DFT results

Q: What does DFT-LDA give for bcc Fe [Im-3m]?
A: The DOS within ~0.2 eV of E_F is 1.030 states/eV per atom, the mean Fermi speed is 3.927 10⁵ m/s, the spin polarization P close to the Fermi level is 43.44 %, the largest atomic spin magnetic moment is 2.132 Bohr magnetons, the polycrystalline shear modulus in the Voigt-Reuss-Hill approximation is 117.3 GPa and the Young's modulus (Voigt–Reuss–Hill average) is 305.7 GPa.
Experiment gives it an ordered moment of 2.2 μB (for Fe, polarized neutron diffraction), a shear modulus of 82 GPa (α bcc) and a Young's modulus of 197 GPa (refined iron).